DFT results

* demicheleite-(Cl) (bismuth sulfide chloride), neutral native Cl interstitial, 24-atom cell: PBE+D3(BJ) largest displacement of a host atom 0.650 Å
* zinc-blende GaP (F-43m), (110) surface, 9.6 Å film: PBE+D3 (remark: doubtful: it includes the strain energy of another functional's geometry) surface energy σ 1.0 J m⁻² [measured: surface energy = 1.9 J/m² (zinc-blende, (110) face)]
* GaAlP2 (P1, triclinic), substitutional In on the Ga site (site 1 of 4), 1 in 8: PET-MAD-S 1.6 (machine-learned potential) substitution energy E_sub 0.4 eV
* Ga6SeS5 (Cm), sheet, 1 layer: PBE+D3(BJ) cleaving energy 0.3 J m⁻²
* Tl2O (thallous oxide) (R-3m, rhombohedral), 2D slab, 4 layers: DFT-HSE06 calculated band gap 1.2 eV
* α-quartz silicon dioxide (0001) surface (P3_221, trigonal), 9.1 Å film: DFT-r2SCAN (remark: doubtful: it includes the strain energy of another functional's geometry) surface energy σ 2.6 J m⁻² [measured: SiO2 (quartz, P3121): mean surface energy = 0.78 J/m² (powder)]
* ScInN2 (11-20) surface (P3m1, trigonal), 3.5 Å film: PW91 EA 3.0 eV
* FeO (P42/mmc): DFT-r2SCAN (remark: not the ground state; doubtful: it includes the strain energy of another functional's geometry) ΔHf -1.1 eV/atom [measured: FeO (Fm-3m): formation enthalpy = -63.7 kcal/mol (nominal FeO)]
* rock-salt lead(II) telluride: r2SCAN+rVV10 calculated largest spacing between adjacent energy levels near the Fermi level 1.092 eV, calculated energy of the lowest unoccupied state relative to the highest occupied state 1.092 eV [measured: band gap = 0.29 eV (NaCl type, at L)]
* Cd2Mg2S3Te (Pm): AM05 (remark: doubtful: it includes the strain energy of another functional's geometry) ΔHf -0.8 eV/atom
* HfTiO4 (hafnium titanate) (C2/m, monoclinic), (1 0 0) face, 10.0 Å film: DFT-PBEsol surface energy σ 1.3 J m⁻²
* Sc2F3Br3, substitutional Te on the Br site in a sheet, 1 in 12: r2SCAN+rVV10 net magnetic moment of the simulation cell (spin only) 1 μ_B, maximum local spin moment 0.465 μ_B